DFT (LDA) run on Pt2GeSi (Pmc21), +0.75% uniaxial strain along [010] finished: a-axis lattice constant = 3.606 Å, b lattice parameter = 12.01 Å, c = 5.634 Å, mass density = 13.36 g cm⁻³, mean nearest-neighbour distance = 2.432 Å, distance from silicon to the closest atom in its first coordination shell = 2.399 Å